MnIn₂F₆ (No. 2) by r2SCAN+U → ΔHf -2.65 eV/atom
YTiP (I4/mmm) by r2SCAN → ΔHf -1.20 eV/atom